Formula, Space group, Case, Functional, Remark, Result
magnesite (MgCO3), R-3c, interstitial H, r2SCAN with HSE06 band edges, -, transition level ε(+/-) measured from the VBM 3.90 eV; transition level ε(+/-) measured down from the CBM 3.26 eV
rhombohedral CdGa4As4S, No. 160, gallium antisite on the cadmium site, r2SCAN with HSE06 band edges, -, transition level ε(+/0) measured from the VBM 1.23 eV; transition level ε(+/0) measured down from the CBM 0.01 eV
NbO2, C2/m, "(001) surface, ending in O over Nb", DFT-r2SCAN, -, Δz of surface O (positive away from the slab center) -0.01 Å
ScAlGe, Cmcm, "(001) surface, ending in ScGe over Al", DFT-r2SCAN, -, electron work function 4.1 eV
HZO, -, "neutral oxygen vacancy (on the site with bonds of Zr 2.13, Hf 2.13, Hf 2.25, Zr 2.26 Å), ordered ferroelectric, q=0", DFT-HSE06, this method missed its lab check, formation energy E_f for μ = ½E(isolated O2) 6.21 eV
Cu2ZnGeSe2S2, Pmn21, "Cu vacancy, in the growth that favours it most", r2SCAN with HSE06 band edges, -, defect formation energy E^f for a mid-gap Fermi level 0.21 eV
tetragonal LiCaTmF6, No. 102, calcium antisite on the thulium site, DFT-HSE06, further charges may be stable; 4f levels left out, transition level ε(0/-) measured from the VBM 1.01 eV; transition level ε(0/-) measured down from the CBM 8.25 eV
orthorhombic Y3AlO6, No. 36, oxygen self-interstitial, DFT-HSE06, further charges may be stable, transition level ε(2+/0) measured from the VBM 0.75 eV; transition level ε(2+/0) measured down from the CBM 5.33 eV; transition level ε(0/2-) measured from the VBM 2.48 eV; transition level ε(0/2-) measured down from the CBM 3.60 eV